Within r2SCAN+rVV10, rhombohedral Mo$_{3}$Te$_{4}$ (R$\bar{3}$, #148) is found to have a ΔH$_{f}$ of -0.29 eV atom⁻¹.
Within HSE06+D3, Ag2HgGeSe3S (Cm) is found to have a ΔH$_{f}$ of -0.25 eV atom⁻¹.
Within HSE06 hybrid DFT, cubic BaCu$_{3}$S$_{3}$ (Pm$\bar{3}$n, #223) is found to have a ΔH$_{f}$ of -0.86 eV atom⁻¹.
Within r2SCAN meta-GGA, monoclinic InGaSnO$_{5}$ (P2/m, #10) is found to have a ΔH$_{f}$ of -1.92 eV atom⁻¹.
monoclinic CdPuO$_{4}$ (C2/m, #12) was studied in r2SCAN meta-GGA, where its ΔH$_{f}$ equals -2.15 eV atom⁻¹.
Within HSE06 hybrid DFT, monoclinic LaV$_{3}$O$_{9}$ (P2$_{1}$/m, #11) is found to have a ΔH$_{f}$ of -2.70 eV atom⁻¹.
Within r2SCAN+rVV10, monoclinic HfTe$_{3}$ (P2$_{1}$/m, #11) is found to have a ΔH$_{f}$ of -0.73 eV atom⁻¹.
tetragonal LaAuO (P4/nmm, #129) was studied in r2SCAN+rVV10, where its ΔH$_{f}$ equals -2.40 eV atom⁻¹.
rhombohedral Ba$_{8}$La$_{15}$ScO$_{32}$ (R$\bar{3}$m, #166) was studied in HSE06 hybrid DFT, where its ΔH$_{f}$ equals -3.25 eV atom⁻¹.
Within r2SCAN meta-GGA, orthorhombic BaSBr (Immm, #71) is found to have a ΔH$_{f}$ of -2.09 eV atom⁻¹.
Within r2SCAN meta-GGA, orthorhombic Mn$_{2}$CoB$_{2}$ (Cmmm, #65) is found to have a ΔH$_{f}$ of -0.37 eV atom⁻¹.
rhombohedral Sc$_{2}$ZnO (R$\bar{3}$m, #166) was studied in r2SCAN meta-GGA, where its ΔH$_{f}$ equals -1.69 eV atom⁻¹.
triclinic Y$_{8}$Ir$_{8}$Si$_{4}$B (P$\bar{1}$, #2) (no spin) was studied in r2SCAN meta-GGA, where its ΔH$_{f}$ equals -0.97 eV atom⁻¹.
Within r2SCAN meta-GGA, monoclinic Sn$_{4}$(C$_{2}$O$_{4}$)(PO$_{4}$)$_{2}$ (P2$_{1}$/c, #14) is found to have a ΔH$_{f}$ of -1.73 eV atom⁻¹.
Lu3SbO7 (Cmcm) was studied in HSE06 hybrid DFT, where its ΔH$_{f}$ equals -3.02 eV atom⁻¹.
hexagonal Hf$_{2}$Pb (P6$_{3}$/mmc, #194) was studied in r2SCAN meta-GGA, where its ΔH$_{f}$ equals -0.05 eV atom⁻¹.